Q: What does PBEsol give for AuMo2C in R-3m?
A: The formation energy per atom is -0.03 eV/atom.

Task: estimate the r2SCAN result for WMnBaO6 in P312 ([11-20] axis strained by +2%, remaining dimensions unchanged) (remark: without LO-TO splitting).
Answer: maximum zone-center phonon frequency (no LO-TO splitting) 790 1/cm

Q: What does PBEsol give for Ag2Se in P212121?
A: The Voigt–Reuss–Hill shear modulus is 15.54 GPa, the aggregate Young's modulus Y (VRH) is 43.52 GPa, the Poisson's ratio (Hill) is 0.400, the isotropic aggregate V_P is 3.305 km/s, the polycrystalline shear wave velocity is 1.347 km/s and the Debye temperature Θ_D from the average sound velocity is 170.0 K.
In experiments on Ag2Se (P212121), the Debye temperature is 141 K (298 K).

Q: What does PBEsol give for Heusler Co2FeGe (uniaxial [111] strain of +1.6%)?
A: The mean atomic volume is 11.4 Å^3/atom.